Calculated properties

PET-MAD-S 1.6 (machine-learned potential) run on In2GaNAs2 [P3m1], neutral In-on-Ga antisite, 24-atom cell, from the pure elements finished: defect formation energy = 0.7 eV
DFT (PBE) run on wurtzite BP [P63mc], neutral Cu interstitial, 36-atom cell, P-rich finished: defect formation energy = 4.8 eV
vdW-DF run on manganese oxide (MnO) [#166], neutral O vacancy (VO), 28-site supercell, μ_Mn at the Mn-rich limit (remark: doubtful: it includes the strain energy of another functional's geometry) finished: defect formation energy = 0.9 eV
DFT (PBE) run on manganese nickel titanium oxide (MnNiTi2O6) [#146], neutral Ti vacancy (VTi) (3-fold site), 40-atom host supercell, chemical potentials taken from the elemental phases finished: defect formation energy = 6.2 eV
PET-MAD-S 1.6 (machine-learned potential) run on hafnium zirconium nitride (HfZrN2) [#187], neutral N vacancy (VN), 36-atom host supercell, chemical potentials taken from the elemental phases finished: defect formation energy = 3.9 eV
SevenNet-l3i5 (machine-learned potential) run on palladium nickel silicide (PdNiSi2) [#31], neutral Si vacancy (VSi) (site 1 of 2), 32-atom host supercell, chemical potentials taken from the elemental phases finished: defect formation energy = 0.9 eV
MACE-MPA-0 (machine-learned potential) run on Ca-Au compound CaAu5 [#216], neutral Ca vacancy (VCa), 24-site supercell, μ_Ca at the Ca-rich limit finished: defect formation energy = 3.2 eV
DFT (PBEsol) run on alpha-PbO2 [Pbcn], neutral H interstitial, 24-atom cell, Pb-rich finished: defect formation energy = -1.5 eV
MACE-MPA-0 (machine-learned potential) run on Zr2HfSiO8 [Cmm2], neutral O vacancy (site 2 of 4), 24-atom cell, from the pure elements finished: defect formation energy = 6.0 eV
DFT-LDA run on scandium indium nitride (Sc3In2N5) [#166], neutral Sc vacancy (VSc) (site 2 of 2), 30-atom host supercell, chemical potentials taken from the elemental phases (remark: doubtful: it includes the strain energy of another functional's geometry) finished: defect formation energy = 9.8 eV
PET-OMat-S (machine-learned potential) run on copper aluminum chromium sulfide (CuAlCr4S8) [#119], neutral Cu on the S site (CuS) (next to 1 Al and 3 Cr), 28-atom host supercell, chemical potentials taken from the elemental phases finished: defect formation energy = 3.8 eV
WC run on Si, neutral vacancy (VSi), 54-atom host supercell, chemical potentials taken from the elemental phases (remark: doubtful: it includes the strain energy of another functional's geometry) finished: defect formation energy = 2.9 eV [experiment: Si (Fd-3m): vacancy formation energy 3.6 eV (error 0.2 eV)]